DFT results

compound, case, functional, remark, result
amorphous Ga-Zn-O with Ga:Zn = 1:1, "O atom (bonded to 1 Ga and 3 Zn; 3.26 Å from the defect) at an O vacancy holding two H (charge 0; as two H on metals; the missing O was bonded to 2 Ga and 1 Zn; nearest metals Ga at 1.7 Å, Ga at 2.0 Å, Zn at 2.4 Å, Zn at 3.0 Å and Zn at 3.3 Å)", HSE06 on r2SCAN geometries, such values missed their lab check; a learned potential made the glass, C_Q (e²qQ/h) of ¹⁷O -2.73 MHz
Sc-substituted polar orthorhombic Hf0.5Zr0.5O2 with Sc on 12.5% of cation sites and 3.12% of the O sites vacant to compensate it, "Hf14Zr14Sc4O62 SQS (one configuration), (001) film strained biaxially by -2%, collective polarization reversal with role reversal of polar and spacer layers", r2SCAN+rVV10, not checked against measurements; the polar phase is strongly distorted, barrier height for polarization switching 45.3 meV per formula unit; total energy change on polarization reversal with the dopant configuration frozen 40.3 meV per formula unit; half the switched polarization along c 41.9 μC/cm2
amorphous In-Ga-Zn oxide (In:Ga:Zn = 3:2:1), "O atom (bonded to 3 In and 1 Ga; 3.13 Å from the defect) at interstitial H (charge -1; as H on metal; nearest metals In at 1.8 Å, Ga at 2.0 Å, Zn at 2.0 Å, Ga at 2.8 Å and Ga at 3.1 Å)", r2SCAN, such values missed their lab check; a learned potential made the glass; usually not the lowest form at this charge, C_Q (e²qQ/h) of ¹⁷O -1.64 MHz; asymmetry parameter η of the electric field gradient tensor 0.61
P adatom on Rh(111), "phosphorus coverage of 1.8 nm⁻², most stable position", RPBE on rescaled rev-vdW-DF2 geometries, the same calculation in rev-vdW-DF2 missed its lab check on pure metals, adsorption energy of P relative to gas-phase PH3 − 3/2 H2 (negative = exothermic) -1.82 eV
a-In–Ga–Zn–O with cation ratio In:Ga:Zn = 2:3:1, "O atom (bonded to 1 In and 2 Ga; 3.28 Å from the defect) at an O vacancy with one H 2.1 Å away (charge -1; as H on metal; the missing O was bonded to 1 In and 2 Ga; the metals nearest to the vacant site are Ga at 1.6 Å, Ga at 1.6 Å, In at 2.3 Å, Ga at 3.5 Å and Ga at 3.8 Å)", LAK on r2SCAN geometries, "such values missed their lab check; a learned potential made the glass; metals trap two of the electrons, and in HSE06 such forms are almost never as stable as charge +1", C_Q (e²qQ/h) of ¹⁷O 2.66 MHz
"short-circuited metal-insulator-metal stack (metal: Pt(111), insulator: wurtzite Al0.67Sc0.33N(0001))", "8 cation planes thick, ordered alloy with zigzag chains of the rarer cation, fcc Pt strained to fit the film, abrupt single-domain model, polarized from bottom to top, with one N moved from the film's outermost layer into the electrode at the bottom interface, one per 55 Å², neutral cell, planes counted from the interface that the polarization points away from", r2SCAN+rVV10, not checked against measurements; an electrode reconstructed, defect-induced band shift in cation layer 1 with respect to the Fermi level -0.36 eV; defect-induced band shift in cation layer 2 with respect to the Fermi level -0.05 eV; defect-induced band shift in cation layer 3 with respect to the Fermi level 0.02 eV; defect-induced band shift in cation layer 4 with respect to the Fermi level 0.00 eV; defect-induced band shift in cation layer 5 with respect to the Fermi level -0.01 eV; defect-induced band shift in cation layer 6 with respect to the Fermi level -0.02 eV
cubic diamond (C), "As(C)-C(i), charge +2, C1 but nearly Cs symmetry, local vibrational mode: the 2nd highest of 3 found about its light atoms", RPBE at r2SCAN's lattice, -, wave number within the harmonic approximation 1633 1/cm
reaction Ru(C6H6)(tmm)* → Ru(cyclo[CCHCHCHCHCH])(tmm)* + H* on Ru(0001) precovered with 3.1 tmm per nm², "1.59 nm² cell, tmm: trimethylenemethane", harmonic transition-state theory on rev-vdW-DF2, "this method missed its lab check on clean surfaces' barriers; the barrier may be too high, as the path starts above the reactants' lowest state; may be too fast, as any rise to the separated fragments isn't counted", "lg(k_fwd/s⁻¹) at 200 °C -5.7; lg(k_fwd/s⁻¹) at 300 °C -2.6; lg(k_fwd/s⁻¹) at 400 °C -0.4; log₁₀ of the reaction probability per gas-surface collision at 300 °C, without blocking by the layer -15.2"